{"formula": "tantala", "sg": "No. 59", "case": "+2.25% biaxial strain in the (001) plane", "xc": "HSE06", "remark": "doubtful: it includes the strain energy of another functional's geometry", "strain energy per atom [meV atom⁻¹]": 24.24}
{"formula": "SnGeSi2O8", "sg": "No. 160", "xc": "MACE-MPA-0 (machine-learned potential)", "lowest zone-centre optic mode frequency (negative when imaginary) [cm⁻¹]": -186.6}